| compound | symmetry | case | experiment | functional | result |
|---|---|---|---|---|---|
| NiPdO4 | P2/m | - | - | r2SCAN+rVV10 | density 6.74 g/cc; decomposition energy ΔEd (compound minus competing phases) 63 meV/atom; crystal binding energy relative to isolated atoms 4.12 eV atom⁻¹ |
| KCaAl6Si2 | P4/mmm, no. 123 | - | - | PBE | density 2.16 g/cc; crystal binding energy relative to isolated atoms 3.35 eV atom⁻¹; density of states at the Fermi level 0.19 per eV per atom |
| NaLiBa2H6 | Fm-3m | - | - | r2SCAN | density 3.71 g/cc; decomposition energy ΔEd (compound minus competing phases) 12 meV/atom; crystal binding energy relative to isolated atoms 2.63 eV atom⁻¹ |
| Ba4Ge4H | Pmc2_1, no. 26 | - | - | r2SCAN+rVV10 | density 5.32 g/cc; decomposition energy ΔEd (compound minus competing phases) 2 meV/atom; crystal binding energy relative to isolated atoms 3.77 eV atom⁻¹; density of states at the Fermi level 0.11 per eV per atom |
| GdYAc2O6 | P21/c | - | - | r2SCAN | density 8.13 g/cc; decomposition energy ΔEd (compound minus competing phases) 5 meV/atom; crystal binding energy relative to isolated atoms 6.92 eV atom⁻¹ |
| DyIrSi | Pnma, no. 62 | - | - | r2SCAN | density 11.92 g/cc; decomposition energy ΔEd (compound minus competing phases) -24 meV/atom; density of states at the Fermi level 0.34 per eV per atom |
| AgCuBr2 | I-42d, no. 122 | - | - | r2SCAN+rVV10 | density 5.39 g/cc; decomposition energy ΔEd (compound minus competing phases) 62 meV/atom; crystal binding energy relative to isolated atoms 2.90 eV atom⁻¹ |
| NaBaScGe2O7 | P-1, no. 2 | - | - | PBEsol | density 4.52 g/cc |
| YOsSi | P4/nmm, no. 129 | - | - | r2SCAN | density 8.77 g/cc; crystal binding energy relative to isolated atoms 6.34 eV atom⁻¹; density of states at the Fermi level 0.639 per eV per atom |
| CsWO3(OH) | P21 | - | - | r2SCAN | density 4.98 g/cc; crystal binding energy relative to isolated atoms 5.22 eV atom⁻¹ |
| BaYSnS | Cmcm, no. 63 | - | - | r2SCAN | density 5.23 g/cc; decomposition energy ΔEd (compound minus competing phases) 36 meV/atom; crystal binding energy relative to isolated atoms 4.71 eV atom⁻¹; density of states at the Fermi level 0.38 per eV per atom |
| Ba2BiSbO6 | R-3, no. 148 | - | - | r2SCAN | density 7.39 g/cc; decomposition energy ΔEd (compound minus competing phases) -42 meV/atom; crystal binding energy relative to isolated atoms 4.81 eV atom⁻¹ |
| TbNiAl2 | Cmcm | - | - | r2SCAN | density 6.34 g/cc; decomposition energy ΔEd (compound minus competing phases) -33 meV/atom; density of states at the Fermi level 0.40 per eV per atom |
| ThUGaAl3 | R3m, no. 160 | - | - | PBE | density 8.40 g/cc; decomposition energy ΔEd (compound minus competing phases) 115 meV/atom; crystal binding energy relative to isolated atoms 4.50 eV atom⁻¹; density of states at the Fermi level 1.72 per eV per atom |
| Rb2NaPdF5 | I4mm | - | - | r2SCAN | density 4.12 g/cc; decomposition energy ΔEd (compound minus competing phases) 86 meV/atom; crystal binding energy relative to isolated atoms 3.65 eV atom⁻¹ |
| L10 PdHg | - | - | density = 15.09 g/cm³ (potarite, calculated from cell, X-ray) | PBE | density 14.16 g/cc; decomposition energy ΔEd (compound minus competing phases) -19 meV/atom; crystal binding energy relative to isolated atoms 2.12 eV atom⁻¹; density of states at the Fermi level 0.26 per eV per atom |
| Tl3SeBr | Pnma, no. 62 | - | - | r2SCAN | density 7.63 g/cc; decomposition energy ΔEd (compound minus competing phases) 18 meV/atom; crystal binding energy relative to isolated atoms 2.67 eV atom⁻¹ |
| enargite-type Cu3PSe4 | - | - | - | r2SCAN | density 5.47 g/cc; decomposition energy ΔEd (compound minus competing phases) -24 meV/atom; crystal binding energy relative to isolated atoms 3.35 eV atom⁻¹ |
| ScMg2Al20 | Amm2 | no spin | - | r2SCAN | density 2.75 g/cc; crystal binding energy relative to isolated atoms 3.51 eV atom⁻¹; density of states at the Fermi level 0.356 per eV per atom |
| ZrTe2Se | P2_1/m, no. 11 | - | - | rev-vdW-DF2 | density 6.41 g/cc; decomposition energy ΔEd (compound minus competing phases) 43 meV/atom; density of states at the Fermi level 0.26 per eV per atom |
| BaInGeH | P3m1 | - | - | r2SCAN+rVV10 | density 5.60 g/cc; decomposition energy ΔEd (compound minus competing phases) 48 meV/atom; crystal binding energy relative to isolated atoms 3.36 eV atom⁻¹; density of states at the Fermi level 0.03 per eV per atom |
| Ba5Si3 | I4/mcm, no. 140 | - | - | PBE | density 4.28 g/cc; decomposition energy ΔEd (compound minus competing phases) 13 meV/atom; crystal binding energy relative to isolated atoms 3.24 eV atom⁻¹; density of states at the Fermi level 0.47 per eV per atom |
| Ga2O3 | P-3m1 | - | Ga2O3 (C2/m): cohesive energy = 4.94 eV per atom (heats of formation); Ga2O3 (α, R-3c): density = 6.44 g/cm³ (X-ray density) | r2SCAN+rVV10 | density 6.05 g/cc; decomposition energy ΔEd (compound minus competing phases) 178 meV/atom; crystal binding energy relative to isolated atoms 4.89 eV atom⁻¹ |
| CuMgF4 | Cmmm, no. 65 | - | - | r2SCAN | density 4.00 g/cc; decomposition energy ΔEd (compound minus competing phases) 48 meV/atom; crystal binding energy relative to isolated atoms 4.31 eV atom⁻¹ |
| Ba2Si | Cmcm, no. 63 | - | - | PBE | density 4.04 g/cc; crystal binding energy relative to isolated atoms 3.02 eV atom⁻¹; density of states at the Fermi level 0.70 per eV per atom |
| RbY2F7 | Cmmm, no. 65 | - | - | r2SCAN | density 3.82 g/cc; decomposition energy ΔEd (compound minus competing phases) 29 meV/atom; crystal binding energy relative to isolated atoms 5.70 eV atom⁻¹ |
| CaCu5 | P6/mmm, no. 191 | - | - | r2SCAN | density 6.73 g/cc; decomposition energy ΔEd (compound minus competing phases) -30 meV/atom; crystal binding energy relative to isolated atoms 3.71 eV atom⁻¹; density of states at the Fermi level 0.38 per eV per atom |
| L12 Pt3Sn | - | - | - | r2SCAN+rVV10 | density 18.14 g/cc; decomposition energy ΔEd (compound minus competing phases) -99 meV/atom; crystal binding energy relative to isolated atoms 5.87 eV atom⁻¹; density of states at the Fermi level 0.30 per eV per atom |
| calcite-type AlBO3 | R-3c | - | - | r2SCAN | density 3.60 g/cc; decomposition energy ΔEd (compound minus competing phases) 1 meV/atom; crystal binding energy relative to isolated atoms 6.62 eV atom⁻¹ |
| LaIn | I4/mmm, no. 139 | - | - | r2SCAN | density 6.91 g/cc; decomposition energy ΔEd (compound minus competing phases) -38 meV/atom; crystal binding energy relative to isolated atoms 3.83 eV atom⁻¹; density of states at the Fermi level 0.67 per eV per atom |
| hexagonal YGaO3 | P6_3cm, no. 185 | - | - | r2SCAN | density 5.58 g/cc; decomposition energy ΔEd (compound minus competing phases) 38 meV/atom; crystal binding energy relative to isolated atoms 6.09 eV atom⁻¹ |
| Hf6CCl12 | R-3, no. 148 | - | - | r2SCAN+rVV10 | density 6.04 g/cc; decomposition energy ΔEd (compound minus competing phases) 94 meV/atom; crystal binding energy relative to isolated atoms 5.24 eV atom⁻¹ |